First-principles data

Mo(110) (clean surface), reaction [C6H5N]H* + GaCl3 → [C6H5N]GaCl2* + HCl at a full inhibitor layer of aniline (bound by aniline → C6H6N* + ½ H2; 2.6 per nm²), in-plane cell area 1.54 nm²
functional: r²SCAN+rVV10
remark: not checked against measurements
reaction energy from the separated reactants to the separated products: 0.57 eV

WHOF₃* + H* → WOF₃* + H₂* step on the (110) surface of W
functional: r²SCAN+rVV10//rev-vdW-DF2
remark: this method puts whole depositions too far uphill
reaction energy with each species adsorbed separately: 0.19 eV

Pt(111) (clean surface), reaction MoO2Cl2 → MoO2Cl* + Cl* at a full inhibitor layer of ethanol (bound by EtOH → C2H5O* + ½ H2; 4.2 per nm²), in-plane cell area 1.67 nm²
functional: r²SCAN+rVV10
remark: not checked against measurements; the inhibitors move aside, over an unknown barrier; the reference layer relaxed to a lower form
ΔE_rxn (separated reactants → adsorbed products): -1.06 eV

MoSi₂(110) surface step SiClI₂(a) → SiClI(a) + I(a) (tetragonal phase, Mo/Si-terminated)
functional: optB88-vdW//rev-vdW-DF2
remark: not checked against measurements
reaction energy with each species adsorbed separately: 0.16 eV

bare Ru(0001), reaction [CH3S]* + Ru(tmm)(CO)3 → [CH3S]Ru(tmm)(CO)2* + CO (Ru(tmm)(CO)3 = tricarbonyl(trimethylenemethane)ruthenium) at a full inhibitor layer of methanethiol (bound by MeSH → CH3S* + ½ H2; 6.3 per nm²), less one molecule per cell,, 1.57 nm² cell
functional: r²SCAN+rVV10
remark: not checked against measurements; a spectator ligand has slipped on or left its metal
ΔE_rxn (separated reactants → adsorbed products): -0.70 eV

hydroxylated (1̄11) surface of monoclinic ZrO₂, with 4.5 bridging OH groups per nm², reaction BuSH → SBu* + H* (by S-H scission; BuSH = butanethiol), in-plane cell area 1.33 nm²
functional: ωB97M-V//r²SCAN+rVV10
remark: not checked against measurements
reaction energy to the adsorbed products relative to the separated reactants (annealed surface): -1.31 eV

CHCCCH* decomposition to 2 CHC* over Si-terminated IrSi(011) in the b < a < c axis convention
functional: optB88-vdW//rev-vdW-DF2
remark: not checked against measurements
reaction energy with each species adsorbed separately: 0.72 eV

reaction Ir(chd)* → Ir(cyclo[CH2CHCHCHCHCH])* + H* on Ir(211), chd: 1,3-cyclohexadiene
functional: r²SCAN+rVV10//rev-vdW-DF2
remark: this method puts whole depositions too far uphill
reaction energy with each species adsorbed separately: -0.70 eV

CF₂C(O)CC(CF)O(a) → CF₂C(O)CCO(a) + CF(a) on the copper (111) surface
functional: RPBE//rev-vdW-DF2
remark: not checked against measurements
reaction energy with each species adsorbed separately: -0.14 eV

SiH₃F_ads → SiH₃_ads + F_ads on silicon-terminated tetragonal WSi₂(112)
functional: optB88-vdW//rev-vdW-DF2
remark: not checked against measurements
reaction energy with each species adsorbed separately: -1.20 eV

hydrogenated amorphous silicon carbonitride (SiCN:H) with 39% H (modelled as Si36N22C28H54), reaction Si-C + H2 → Si-H + H-C of one molecule with one Si-C bond, at one 1.85 Å bond picked as typical, with the attacked Si bonded to 1 H, 1 N and 2 C, and the leaving C to 1 H and 3 Si at angles of 106°, 110° and 116° to the bond
functional: PBE0-D3(BJ) on r²SCAN+rVV10 geometries
remark: the same calculation in r2SCAN+rVV10 missed its lab check on reaction energies; the glass is a bond-switching model
ΔE_rxn (vs. free molecule + empty glass, negative = favourable): 1.46 eV

clean Si(001)-2×1, reaction P (adatom) + Si (top layer) → P (top layer) + Si (adatom) (an adatom's exchange into the top layer), 2.36 nm² cell
functional: RPBE//r²SCAN+rVV10
remark: not checked against measurements; a bare dimer is flat rather than buckled in some state
ΔE_rxn, product at the best site found: -0.31 eV

bare TiN(100), reaction MoF6 → MoF6* (between the inhibitors) at a full inhibitor layer of bis(dimethylamino)dimethylsilane (bound by SiMe2(NMe2)2 → SiC4H12N* + C2H6N*; 1.1 per nm²), less one molecule per cell,, 1.78 nm² cell
functional: rev-vdW-DF2//r²SCAN+rVV10
remark: not checked against measurements
ΔE_rxn (separated reactants → adsorbed products): -4.43 eV

a-HfO₂ with 6.7 F/nm², reaction F* + BuSH → SBu* + HF (BuSH = butanethiol), in-plane cell area 1.19 nm²
functional: rev-vdW-DF2//r²SCAN+rVV10
remark: not checked against measurements; one patch of a glass that a learned potential made; other bonds change too; the slab has a lower form
ΔE_rxn (separated reactants → adsorbed products): -0.37 eV
reaction energy from the separated reactants to the separated products: 0.70 eV
gaseous product desorption energy: 1.07 eV

clean IrO₂(110), etch step NF3(g) → F (on 1 Ir) + NF2 (on 1 Ir) (NF3 breaking its N-F bond), 1.20 nm² slab cell
functional: r²SCAN+rVV10
remark: not checked against measurements; a structure isn't fully relaxed
reaction energy from the separated reactants to the product: -3.55 eV

step in which adsorbed Rh(CH₂CHCH₂)₂ and adsorbed H react to give adsorbed Rh(CH₂CHCH₂) and adsorbed CH₃CHCH₂ on Al/Rh-terminated RhAl(110)
functional: r²SCAN+rVV10//rev-vdW-DF2
remark: this method puts whole depositions too far uphill
reaction energy with each species adsorbed separately: 0.33 eV